First-principles data

a Ga vacancy near the interface of pseudomorphic Al0.5Ga0.5N on GaN(0001), 1.0 Å into the GaN from interface 1, the Ga face, (0001), of GaN against Al0.5Ga0.5N, at a site bonded to 4 N by hybrid DFT (HSE06) (remark: one site in one model; this method missed its lab check) -> transition level above valence band of GaN (0/-1) 1.37 eV, transition level below conduction band of GaN (0/-1) 1.84 eV, transition level above valence band of Al0.5Ga0.5N (0/-1) 1.74 eV, transition level below conduction band of Al0.5Ga0.5N (0/-1) 2.41 eV, transition level above valence band of GaN (-1/-2) 1.81 eV, transition level below conduction band of GaN (-1/-2) 1.40 eV